Simulation summary

Q: What does DFT-PBEsol give for the WGeSi(1 0 0) surface (I4mm, no. 107) (6.5 Å film)?
A: The average nearest-neighbour interatomic distance is 2.574 Å, the height difference between the highest and lowest nuclei in the film is 5.120 Å and the minimum atomic pair distance r_min is 2.523 Å.